WC predicts that a sheet of WMo3SSe7 (+1% biaxial strain in its plane) has a conduction-band effective mass of 0.42 m_0.
RPBE gives FeAsS in P2₁/c (-4.5% biaxial strain parallel to (100)) (remark: doubtful) a conduction-band effective mass of 1.95 m_0.
GLLB-SC predicts that BaSr2MgGe2O8 in P-3m1 (-1.5% biaxial strain in the (0001) plane) has a conduction-band effective mass of 0.46 m_0.
LDA+U predicts that GeZrO₄ in P4̄m2 has a conduction-band effective mass of 0.27 m_0.